When Cu2PdMgSc4 in R-3m, #166 is calculated with r²SCAN, the number of electrons in occupied 3d states per Sc atom is 1.9, the EF-referenced center of mass of the occupied Sc 3d partial DOS is -1.70 eV, the number of electrons in occupied 4d states per Pd atom is 9.3, the EF-referenced center of mass of the occupied Pd 4d partial DOS is -3.86 eV, the number of electrons in occupied 3d states per Cu atom is 9.7 and the EF-referenced center of mass of the occupied Cu 3d partial DOS is -3.14 eV. We ran r2SCAN+rVV10 on NaAgPo in P4/nmm and found that its number of electrons in occupied 4d states per Ag atom is 9.9, its occupied Ag 4d band center relative to the valence band maximum is -4.36 eV, its number of electrons in occupied 6p states per Po atom is 5.0 and its occupied Po 6p band center relative to the valence band maximum is -2.38 eV. We ran r²SCAN on Pa2Pt4BeSi3 in P-4m2 and found that its number of electrons in occupied 6d states per Pa atom is 3.1, its EF-referenced center of mass of the occupied Pa 6d partial DOS is -3.31 eV, its number of electrons in occupied 5f states per Pa atom is 1.6, its EF-referenced center of mass of the occupied Pa 5f partial DOS is -1.37 eV, its number of electrons in occupied 5d states per Pt atom is 8.8 and its EF-referenced center of mass of the occupied Pt 5d partial DOS is -4.58 eV. We ran r²SCAN on RuCo4Mn5 in P4/mmm, #123 and found that its number of electrons in occupied 3d states per Mn atom is 5.7, its EF-referenced center of mass of the occupied Mn 3d partial DOS is -2.22 eV, its number of electrons in occupied 3d states per Co atom is 7.9, its EF-referenced center of mass of the occupied Co 3d partial DOS is -1.84 eV, its number of electrons in occupied 4d states per Ru atom is 7.4 and its EF-referenced center of mass of the occupied Ru 4d partial DOS is -2.88 eV. We ran r²SCAN on Ir7Ni2Sr3 in R-3m, #166 and found that its number of electrons in occupied 3d states per Ni atom is 8.8, its EF-referenced center of mass of the occupied Ni 3d partial DOS is -1.91 eV, its number of electrons in occupied 5d states per Ir atom is 8.1 and its EF-referenced center of mass of the occupied Ir 5d partial DOS is -2.66 eV. We ran r2SCAN+rVV10 on YBa2CsI8 in P2/m, #10 and found that its number of electrons in occupied 5p states per Cs atom is 6.0, its occupied Cs 5p band center relative to the valence band maximum is -7.25 eV, its number of electrons in occupied 5p states per Ba atom is 6.0, its occupied Ba 5p band center relative to the valence band maximum is -12.61 eV, its number of electrons in occupied 4d states per Y atom is 1.7 and its number of electrons in occupied 5p states per I atom is 5.6. We ran r2SCAN+rVV10 on VPtTe4 in C2/m, #12 and found that its number of electrons in occupied 5p states per Te atom is 4.2 and its EF-referenced center of mass of the occupied Te 5p partial DOS is -2.86 eV. When BaLa2MnN4 in Cmcm is calculated with r²SCAN, the number of electrons in occupied 3d states per Mn atom is 5.1, the EF-referenced center of mass of the occupied Mn 3d partial DOS is -3.70 eV, the number of electrons in occupied 2p states per N atom is 4.1 and the EF-referenced center of mass of the occupied N 2p partial DOS is -2.88 eV. We ran r²SCAN on AlCuAu2 in C2/m, #12 and found that its number of electrons in occupied 5d states per Au atom is 9.7, its EF-referenced center of mass of the occupied Au 5d partial DOS is -5.44 eV, its number of electrons in occupied 3d states per Cu atom is 9.8, its EF-referenced center of mass of the occupied Cu 3d partial DOS is -2.88 eV, its number of electrons in occupied 3p states per Al atom is 2.6 and its EF-referenced center of mass of the occupied Al 3p partial DOS is -4.56 eV. We ran r²SCAN on Sn7Pt2La3 in Cmmm, #65 and found that its number of electrons in occupied 5d states per La atom is 2.2, its EF-referenced center of mass of the occupied La 5d partial DOS is -2.46 eV, its number of electrons in occupied 4f states per La atom is 0.2, its EF-referenced center of mass of the occupied La 4f partial DOS is -1.38 eV, its number of electrons in occupied 5d states per Pt atom is 9.0 and its EF-referenced center of mass of the occupied Pt 5d partial DOS is -3.93 eV. When Cu2VO7As in Cm, #8 is calculated with r2SCAN+U, the number of electrons in occupied 3d states per Cu atom is 9.1, the occupied Cu 3d band center relative to the valence band maximum is -2.99 eV, the number of electrons in occupied 3d states per V atom is 2.9, the occupied V 3d band center relative to the valence band maximum is -3.40 eV, the number of electrons in occupied 4s states per As atom is 0.5 and the occupied As 4s band center relative to the valence band maximum is -8.73 eV. When Th2GeSe in R-3m, #166 is calculated with r2SCAN+rVV10, the number of electrons in occupied 4p states per Ge atom is 2.9, the EF-referenced center of mass of the occupied Ge 4p partial DOS is -2.11 eV, the number of electrons in occupied 4p states per Se atom is 4.3 and the EF-referenced center of mass of the occupied Se 4p partial DOS is -4.84 eV. We ran r²SCAN on TiVRu in P3m1 and found that its number of electrons in occupied 3d states per Ti atom is 2.9, its EF-referenced center of mass of the occupied Ti 3d partial DOS is -2.19 eV, its number of electrons in occupied 3d states per V atom is 3.9, its EF-referenced center of mass of the occupied V 3d partial DOS is -1.75 eV, its number of electrons in occupied 4d states per Ru atom is 7.4 and its EF-referenced center of mass of the occupied Ru 4d partial DOS is -2.96 eV. When Tl5PSe4Br2 in Amm2, #38 is calculated with r2SCAN+rVV10, the number of electrons in occupied 6s states per Tl atom is 1.9, the occupied Tl 6s band center relative to the valence band maximum is -4.51 eV, the number of electrons in occupied 6p states per Tl atom is 1.0, the number of electrons in occupied 3p states per P atom is 3.0, the number of electrons in occupied 4p states per Se atom is 4.4 and the occupied Se 4p band center relative to the valence band maximum is -2.31 eV. When Th(SO4)(OH)2 in Pnma is calculated with r²SCAN, the number of electrons in occupied 3p states per S atom is 1.2, the occupied S 3p band center relative to the valence band maximum is -6.12 eV, the number of electrons in occupied 2p states per O atom is 4.8 and the occupied O 2p band center relative to the valence band maximum is -2.48 eV. When CsU2P3O12 in P2_1/c, #14 is calculated with r2SCAN+U, the number of electrons in occupied 3p states per P atom is 1.0, the occupied P 3p band center relative to the valence band maximum is -6.72 eV, the number of electrons in occupied 2p states per O atom is 4.9 and the occupied O 2p band center relative to the valence band maximum is -4.40 eV. When Au6RhMn2 in C2/m, #12 is calculated with r²SCAN, the number of electrons in occupied 3d states per Mn atom is 5.4, the EF-referenced center of mass of the occupied Mn 3d partial DOS is -3.41 eV, the number of electrons in occupied 4d states per Rh atom is 8.6, the EF-referenced center of mass of the occupied Rh 4d partial DOS is -1.94 eV, the number of electrons in occupied 5d states per Au atom is 9.7 and the EF-referenced center of mass of the occupied Au 5d partial DOS is -4.65 eV. We ran r2SCAN+rVV10 on BaPdSnSb in Cmcm and found that its number of electrons in occupied 5p states per Ba atom is 6.0, its EF-referenced center of mass of the occupied Ba 5p partial DOS is -13.66 eV, its number of electrons in occupied 4d states per Pd atom is 9.4, its EF-referenced center of mass of the occupied Pd 4d partial DOS is -3.35 eV, its number of electrons in occupied 5s states per Sn atom is 1.5 and its EF-referenced center of mass of the occupied Sn 5s partial DOS is -7.31 eV. When Sn2Mg5La in Immm, #71 is calculated with r²SCAN, the number of electrons in occupied 5d states per La atom is 2.4, the EF-referenced center of mass of the occupied La 5d partial DOS is -2.00 eV, the number of electrons in occupied 4f states per La atom is 0.2, the EF-referenced center of mass of the occupied La 4f partial DOS is -1.30 eV, the number of electrons in occupied 5s states per Sn atom is 1.6 and the EF-referenced center of mass of the occupied Sn 5s partial DOS is -7.97 eV. When VCaRbS4 in P2_1/m, #11 is calculated with r2SCAN+rVV10, the number of electrons in occupied 4p states per Rb atom is 6.0, the occupied Rb 4p band center relative to the valence band maximum is -9.86 eV, the number of electrons in occupied 3d states per V atom is 3.7, the occupied V 3d band center relative to the valence band maximum is -2.37 eV, the number of electrons in occupied 3p states per S atom is 4.8 and the occupied S 3p band center relative to the valence band maximum is -1.84 eV. When AlRu2Si in Fm-3m, #225 is calculated with r²SCAN, the number of electrons in occupied 4d states per Ru atom is 7.6, the EF-referenced center of mass of the occupied Ru 4d partial DOS is -2.58 eV, the number of electrons in occupied 3p states per Al atom is 2.0, the EF-referenced center of mass of the occupied Al 3p partial DOS is -4.42 eV, the number of electrons in occupied 3p states per Si atom is 2.5 and the EF-referenced center of mass of the occupied Si 3p partial DOS is -4.76 eV. When Ga6Pt8Rh in R-3, #148 is calculated with r²SCAN, the number of electrons in occupied 4d states per Rh atom is 8.4, the EF-referenced center of mass of the occupied Rh 4d partial DOS is -2.79 eV, the number of electrons in occupied 5d states per Pt atom is 9.0, the EF-referenced center of mass of the occupied Pt 5d partial DOS is -3.96 eV, the number of electrons in occupied 4s states per Ga atom is 1.1 and the EF-referenced center of mass of the occupied Ga 4s partial DOS is -8.17 eV. When NiFe6P4 in P-6m2, #187 is calculated with r²SCAN, the number of electrons in occupied 3d states per Fe atom is 6.9, the EF-referenced center of mass of the occupied Fe 3d partial DOS is -2.75 eV, the number of electrons in occupied 3d states per Ni atom is 8.9, the EF-referenced center of mass of the occupied Ni 3d partial DOS is -1.90 eV, the number of electrons in occupied 3p states per P atom is 3.8 and the EF-referenced center of mass of the occupied P 3p partial DOS is -5.51 eV. When Ga2CdTeO6 in C2/c, #15 is calculated with r²SCAN, the number of electrons in occupied 4d states per Cd atom is 9.9, the occupied Cd 4d band center relative to the valence band maximum is -6.80 eV, the number of electrons in occupied 4s states per Ga atom is 0.5, the occupied Ga 4s band center relative to the valence band maximum is -5.84 eV, the number of electrons in occupied 4p states per Ga atom is 0.8 and the occupied Ga 4p band center relative to the valence band maximum is -3.66 eV.